Formula	Space group	Case	Theory	Remark	Result
double perovskite La2O6PtZn	-	-	DFT-r2SCAN	doubtful	mean electron effective mass 1.20 electron masses
V2Sn2S5Se3	Pm	-	HLE17	-	density of states within about 0.4 eV of the Fermi level 0.502 states/eV per atom; spin polarisation near the Fermi level 59.91 %; largest spin moment on one atom 1.804 μB
Ba2Se3Sr2Te	I4/mmm	at 6 GPa	DFT-HSE06	-	change in volume -11.48 %
NiCu4Al2	R-3m	-	EAM (force field)	doubtful: it relaxed to a cell whose proportions differ from the given one's by over 8%	volume 13.1 Å³ per atom